Compound, Symmetry, Theory, Remark, Result
Ba2Au2Zn, No. 71, PBEsol, without LO-TO splitting, highest optical phonon frequency at Γ 164 cm⁻¹
SnSi3, No. 44, HSE06, -, lattice constant a 4.027 Å; lattice parameter b 13.26 Å; unit cell dimension c 6.984 Å; ρ 3.616 g/cc; mean distance to the closest neighbouring atom 2.416 Å; shortest Si nearest-neighbour distance 2.372 Å